DFT results

| crystal | system | theory | remark | result |
|---|---|---|---|---|
| O vacancy near the SiO₂/Si₀.₅Ge₀.₅(001) interface, Si₀.₅Ge₀.₅ coherently strained to Si | site in the amorphous SiO₂ film, 0.7 Å off interface 2, CN = 2 (Si) | TASK | one site in one model; one charge is only metastable; the same calculation in HSE06 missed its lab check | ε(+2/+1) − E_VBM, Si₀.₅Ge₀.₅ -0.78 eV; ε(+2/0) − E_VBM, Si₀.₅Ge₀.₅ -1.69 eV; ε(+1/0) − E_VBM, Si₀.₅Ge₀.₅ -2.60 eV |
| O vacancy near the HfO₂/SiO₂/Si₀.₅Ge₀.₅(001) interface (Si₀.₅Ge₀.₅ strained to Si) | 0.1 Å into the amorphous SiO2 from interface 1, the upper (001) face of Si0.5Ge0.5 against SiO2, at a site bonded to 2 Si | TASK | one site in one model; one charge is only metastable; not converged with the cell's size; the same calculation in HSE06 missed its lab check | ε(0/-2) − E_VBM, Si₀.₅Ge₀.₅ 2.11 eV; ε(-1/-2) − E_VBM, Si₀.₅Ge₀.₅ 1.07 eV |
| Si vacancy near the pseudomorphic Si₀.₅Ge₀.₅/Si(001) interface | d = 2.0 Å into Si from interface 1, 4 bonded Si neighbours | HSE06 | one site in one model; a metastable level; a nearby site is lower; a lower state of another sort isn't counted; this method missed its lab check | ε(0/-1) − E_VBM, Si₀.₅Ge₀.₅ 0.22 eV; trap depth below the Si₀.₅Ge₀.₅ conduction band edge, 0/-1 transition 0.51 eV; defect level (0/-1) above EV of silicon 0.73 eV; thermodynamic transition level (0/-1), energy below the conduction band minimum of Si 0.39 eV; ε(-1/-2) − E_VBM, Si₀.₅Ge₀.₅ 0.19 eV; trap depth below the Si₀.₅Ge₀.₅ conduction band edge, -1/-2 transition 0.54 eV |